monoclinic Ti3Ta2WO14 in P2_1/m
functional: r2SCAN+rVV10
net magnetization: 0.0 Bohr magnetons per atom

InBH4 in F-43m, (210) surface
functional: band alignment in G0W0 (on r2SCAN's bands)
E_vac − E_VBM (G0W0, lowest-energy surface): 6.94 eV
depth of the G0W0 conduction band minimum below the vacuum level at the most stable surface: 2.02 eV

rhombohedral Ca2BiTaO6 in R3
functional: r2SCAN
mass density: 6.72 g/cm^3
energy relative to competing phases: 42 meV per atom
cohesive energy E_c: 5.93 eV atom⁻¹

orthorhombic LiHf2ZrRu2Ir3Al2Si in Imm2
functional: r2SCAN
shear modulus G: 108 GPa
Young's modulus E: 275 GPa

tetragonal GaTiO3F in P4_2/m
functional: HSE06
theoretical band-gap energy: 3.9 eV

triclinic PmCd2F7 in P-1, (0001) surface
functional: r2SCAN+rVV10
E_surf: 0.7 J/m2

orthorhombic LiB6C in Cmce
functional: r2SCAN
net magnetization: 0.0 Bohr magnetons per atom

cubic CsLa27As26 in Pm-3m
functional: r2SCAN+rVV10
mass density: 6.87 g/cm^3
energy relative to competing phases: 352 meV per atom
cohesive energy E_c: 5.02 eV atom⁻¹
density of states at the Fermi energy: 0.36 per eV per atom

orthorhombic Y2MgTe4 in Pnma
functional: r2SCAN+rVV10
mass density: 4.89 g/cm^3
energy relative to competing phases: 33 meV per atom
cohesive energy E_c: 4.40 eV atom⁻¹

orthorhombic NaSr(BF4)(SO4) in Pmmn
functional: HSE06
theoretical lowest direct bandgap: 7.14 eV
mass density: 2.95 g/cm^3

rhombohedral Ni2AlSe4 in R-3m
functional: r2SCAN+rVV10
atomic volume: 20 Å^3/atom

rhombohedral BaZrP2 in R-3m
functional: PBEsol
bulk elastic modulus: 77 GPa

orthorhombic CdBe3Se4 in Pmn2_1, (110) surface
functional: r2SCAN+rVV10
E_surf: 0.5 J/m2

tetragonal MgPd2In in I4/mmm, (114) surface, slab: large
functional: BEEF-vdW, on RPBE's structures
E_ads(H) from BEEF-vdW: -0.07 eV
E_ads of CO (BEEF-vdW): -0.66 eV
BEEF-vdW adsorption energy of H relative to that of CO: 0.59 eV

B3AsO6 in Cc
functional: r2SCAN
shear modulus G: 7 GPa
Young's modulus E: 18 GPa

cubic LiZrIrSi in F-43m
functional: PBEsol
atomic volume: 15 Å^3/atom